First-principles data

Compound & Space group & Theory & Bulk modulus [GPa] \\
\hline
PtCa$_2$Se & P4/mmm & PET-MAD-S 1.6+D3(BJ) (machine-learned potential) & 51 \\